Calculated properties

According to r²SCAN, orthorhombic TlCu2TaS4 [No. 40] has a d_NN(Ta–S) of 2.28 Å, a d_NN(Cu–S) of 2.32 Å and a d_NN(Tl–S) of 3.21 Å.

At the r²SCAN level, Li3CeBi2 [P-3m1] shows a d_NN(Li–Bi) of 2.83 Å, a distance between nearest lithium atoms of 2.93 Å and a d_NN(Ce–Bi) of 3.33 Å.

At the r²SCAN level, Ca3Zn3Ga8 [Immm] shows a distance between nearest gallium atoms of 2.57 Å, a d_NN(Zn–Ga) of 2.62 Å and a d_NN(Ca–Ga) of 3.08 Å.

At the r²SCAN level, tetragonal Sc2MgNi [No. 123] shows a d_NN(Sc–Ni) of 2.71 Å and a distance between nearest magnesium atoms of 3.18 Å.

According to r²SCAN, tetragonal ZrTi2Pt9 [No. 123] has a distance between nearest platinum atoms of 2.77 Å, a d_NN(Ti–Pt) of 2.77 Å and a d_NN(Zr–Pt) of 2.80 Å.

At the r2SCAN+rVV10 level, tetragonal FrCaP [No. 129] shows a d_NN(Ca–P) of 2.89 Å and a d_NN(Fr–P) of 3.75 Å.

At the r2SCAN+rVV10 level, rhombohedral Na2Ge(OH)6 [No. 148] shows a d_NN(O–H) of 0.97 Å, a d_NN(Ge–O) of 1.90 Å and a d_NN(Na–O) of 2.38 Å.

According to r2SCAN+U, monoclinic RbAgPuCl5 [No. 15] has a d_NN(Ag–Cl) of 2.57 Å, a d_NN(Pu–Cl) of 2.72 Å and a d_NN(Rb–Cl) of 3.29 Å.

At the r2SCAN+rVV10 level, monoclinic SrSb5 [No. 12] shows a distance between nearest antimony atoms of 2.86 Å and a d_NN(Sr–Sb) of 3.30 Å.

According to r²SCAN, trigonal TlAgBaF6 [No. 149] has a d_NN(Tl–F) of 2.17 Å, a d_NN(Ag–F) of 2.45 Å and a d_NN(Ba–F) of 2.61 Å.

At the r2SCAN+rVV10 level, monoclinic K2NaTlCl6 [No. 14] shows a d_NN(Tl–Cl) of 2.59 Å, a d_NN(Na–Cl) of 2.72 Å and a d_NN(K–Cl) of 3.11 Å.

According to r2SCAN+rVV10, rhombohedral Cs4AgSb2Cl12 [No. 166] has a d_NN(Sb–Cl) of 2.51 Å, a d_NN(Ag–Cl) of 2.61 Å and a d_NN(Cs–Cl) of 3.67 Å.